First-principles data

Q: What does HSE06 give for Ir3Ru in P4/mmm?
A: The energy of formation is 0.0 eV per atom.

Experimentally, InCuS2 (chalcopyrite, I-42d) has a Debye temperature of 264 K.
Q: What does PBEsol give for CuAu-ordered InCuS₂?
A: The elastic Debye temperature is 284.6 K.

Task: estimate the HSE06 result for Hf2CrIn in P4/mmm (+0.8% uniaxial strain along [100]).
Answer: volume 19 Å³ per atom

Q: What does r2SCAN+D3(BJ)-ATM give for PtCsO₆I in #149 (remark: without LO-TO splitting)?
A: The top optical phonon is 665 cm⁻¹.

Q: What does BLYP give for GaLiSTe in #9?
A: The volume is 27 Å³ per atom.

Q: What does HSEsol give for kesterite-type CuLi₂PS₄?
A: The mean electron mass is 0.62 electron masses.

Task: estimate the HSE06 result for SrC₂-II.
Answer: theoretical band gap 3.5 eV

Q: What does PBEsol give for SnSrN₂ in #122?
A: The hole mass (harmonic mean over directions) is 0.614 m_e.

Q: What does r2SCAN+rVV10+SOC give for InNa₂CsCl₆ in #146?
A: The volume is 28 Å³ per atom.

Q: What does LDA give for InP (+2% (110) biaxial strain)?
A: The energy relative to the unstrained cell is 8.345 meV/atom and the mean in-plane stress, positive in tension is 2.639 GPa.

Task: estimate the rVV10 result for CaGe₂P₂ in #12.
Answer: density of states within about 0.4 eV of the Fermi level 0.096 states/eV per atom

Q: What does rVV10 give for Ge₆SSeTe₄ in #156 (-2% (0001) biaxial strain) (remark: without LO-TO splitting)?
A: The top optical phonon is 227 cm⁻¹.

Q: What does PBEsol+DMFT give for Al₅PtTi in #123?
A: The largest lasting moment of a d shell in the paramagnet is 0.240 μB, the largest instantaneous moment of a d shell is 1.671 μB and the mass enhancement of the quasiparticles is 1.128.

Q: What does rVV10 give for CaGe₃S₄ in #6 (-1.2% (010) biaxial strain)?
A: The lattice constant a is 4.032 Å, the lattice constant b is 3.917 Å, the lattice constant c is 11.19 Å, the density is 3.631 g/cm³, the mean distance to the nearest neighbour is 2.568 Å and the shortest distance from Ge to its first shell of neighbours is 2.497 Å.

Q: What does r2SCAN give for AlMg₃B₈ in #191?
A: The energy of formation is -0.2 eV per atom.

Task: estimate the TASK result for Cu₂SiS₂Te in #44 (at 8 GPa).
Answer: theoretical band gap 1.2 eV

Q: What does PBEsol give for Ga4BP5 in R3m?
A: The volume is 18 Å³ per atom.

Task: estimate the r2SCAN result for CaLaRu2Sn2 in P4mm.
Answer: lattice constant a 4.591 Å, lattice constant c 6.977 Å, density 6.983 g/cm³, mean distance to the nearest neighbour 2.818 Å and mean distance from Ru to its 4 nearest neighbours 2.684 Å

Q: What does HSE06 give for HfVSi2O7 in C2 (at 1.5 GPa) (remark: without LO-TO splitting)?
A: The top optical phonon is 1200 cm⁻¹.

Q: What does PBEsol give for SnSr₃Li₄SiN₆ in #8 (remark: doubtful)?
A: The hole mass (harmonic mean over directions) is 1.102 m_e.

Q: What does HSE06+BSE give for ZnAlPS in R3m?
A: The refractive index at 589 nm with excitons is 2.829.

Q: What does SCAN give for HfAu₃NaTe₄ in #215?
A: The hole mass (harmonic mean over directions) is 0.287 m_e.

Task: estimate the PBEsol result for AlYN₂ in #156.
Answer: energy of formation -1.3 eV per atom

Task: estimate the r2SCAN+rVV10 result for B₅N₄Sb in #44.
Answer: theoretical band gap 0.0 eV

Q: What does PET-OMat-S (machine-learned potential) give for ZnHg₂Mg₂Se₅ in #160?
A: The shear modulus (Hill average) is 16.88 GPa, the Young's modulus (Hill average) is 45.00 GPa, the elastic constant C11 is 71.60 GPa, the elastic constant C12 is 33.72 GPa, the elastic constant C13 is 29.13 GPa and the elastic constant C33 is 77.22 GPa.

Task: estimate the r2SCAN result for Na2CdSiS3Te in Cm.
Answer: lowest optical phonon at the zone centre (negative if imaginary) 53.16 cm⁻¹

Q: What does HSE06+D3 give for GaCl₂I in #2 (at 0.5 GPa)?
A: The theoretical smallest direct gap is 4.457 eV.

Task: estimate the HSE06 result for Cu₃TlSe₂ in #12.
Answer: volume 20 Å³ per atom

Task: estimate the r2SCAN result for BeCaGe in #216.
Answer: volume 21 Å³ per atom

Q: What does PET-OMat-S (machine-learned potential) give for Sc3AuIn2 in P4/mmm?
A: The volume is 22 Å³ per atom.

Task: estimate the DD-r2SCANH result for normal spinel TiMg₂O₄.
Answer: theoretical smallest direct gap 7.668 eV

Task: estimate the PET-OMAD-S+D3(BJ) (machine-learned potential) result for Zn₅Se₄Te in #119 (-1% (100) biaxial strain).
Answer: volume 22 Å³ per atom